Simulation summary

BeN4Si2Zn (I-4) was studied in HSE06 with spin-orbit coupling where it matters, at 300 K, where its density-of-states mass of the holes in HSE06 equals 5.11 mₑ.

sulvanite-type Cu3TaS4 (P-43m) (carriers: holes) was studied in HSE06 with spin-orbit coupling where it matters, at 300 K, where its density-of-states mass of the holes in HSE06 equals 1.27 mₑ.

GaMg2N4Sb (Pmn21) was studied in HSE06 with spin-orbit coupling where it matters, at 300 K, where its density-of-states mass of the holes in HSE06 equals 3.27 mₑ.

CuAu-I ordered InGaAs2 (P-4m2) was studied in HSE06 with spin-orbit coupling where it matters, at 300 K, where its density-of-states mass of the holes in HSE06 equals 0.27 mₑ.

Within HSE06 with spin-orbit coupling where it matters, at 300 K, AsOYZn (P4/nmm) is found to have a density-of-states mass of the holes in HSE06 of 0.70 mₑ.

ordered In0.875Al0.125As (F-43m) was studied in HSE06 with spin-orbit coupling where it matters, at 300 K, where its density-of-states mass of the holes in HSE06 equals 0.75 mₑ.

wurtzite-stannite Cu2HgSe4Si was studied in HSE06 with spin-orbit coupling where it matters, at 300 K, where its density-of-states mass of the holes in HSE06 equals 0.71 mₑ.

MgSe4SnTl2 (I-42m) was studied in HSE06 with spin-orbit coupling where it matters, at 300 K, where its density-of-states mass of the holes in HSE06 equals 0.66 mₑ.

Within HSE06 with spin-orbit coupling where it matters, at 300 K, As2Ga2Sr (P2/m) (carriers: holes) is found to have a density-of-states mass of the holes in HSE06 of 0.52 mₑ.

Ag2BeSiTe4 (I-4) was studied in HSE06 with spin-orbit coupling where it matters, at 300 K, where its density-of-states mass of the holes in HSE06 equals 0.39 mₑ.

AgAlCdTe3 (Cm) was studied in HSE06 with spin-orbit coupling where it matters, at 300 K, where its density-of-states mass of the holes in HSE06 equals 0.55 mₑ.

Within HSE06 with spin-orbit coupling where it matters, at 300 K, AlCdCuTe3 (Cm) is found to have a density-of-states mass of the holes in HSE06 of 0.46 mₑ.

Within HSE06 with spin-orbit coupling where it matters, at 300 K, hexagonal antiperovskite Ba3NSb is found to have a density-of-states mass of the holes in HSE06 of 0.29 mₑ.

Within HSE06 with spin-orbit coupling where it matters, at 300 K, HfTaN3 (Pnma) is found to have a density-of-states mass of the holes in HSE06 of 0.57 mₑ.

Within HSE06 with spin-orbit coupling where it matters, at 300 K, BiCuOSe (P4/nmm) is found to have a density-of-states mass of the holes in HSE06 of 2.58 mₑ.

AgCdInS3 (I-42d) (carriers: holes) was studied in HSE06 with spin-orbit coupling where it matters, at 300 K, where its density-of-states mass of the holes in HSE06 equals 0.95 mₑ.

Within HSE06 with spin-orbit coupling where it matters, at 300 K, CdCu2S2SnTe2 (Fmm2) is found to have a density-of-states mass of the holes in HSE06 of 0.47 mₑ.

Within HSE06 with spin-orbit coupling where it matters, at 300 K, PtSeSn (P213) is found to have a density-of-states mass of the holes in HSE06 of 1.11 mₑ.

AlSbTe (Pnma) was studied in HSE06 with spin-orbit coupling where it matters, at 300 K, where its density-of-states mass of the holes in HSE06 equals 0.78 mₑ.

ordered Hg0.2Zn0.8Se (I-4) was studied in HSE06 with spin-orbit coupling where it matters, at 300 K, where its density-of-states mass of the holes in HSE06 equals 0.97 mₑ.

AgGaTeSe (Cc) (carriers: holes) was studied in HSE06 with spin-orbit coupling where it matters, at 300 K, where its density-of-states mass of the holes in HSE06 equals 0.40 mₑ.

Within HSE06 with spin-orbit coupling where it matters, at 300 K, altaite (lead telluride) is found to have a density-of-states mass of the holes in HSE06 of 0.19 mₑ.

Within HSE06 with spin-orbit coupling where it matters, at 300 K, gudmundite (FeSSb) is found to have a density-of-states mass of the holes in HSE06 of 1.32 mₑ.

Within HSE06 with spin-orbit coupling where it matters, at 300 K, boron carbide (Cm) is found to have a density-of-states mass of the holes in HSE06 of 0.62 mₑ.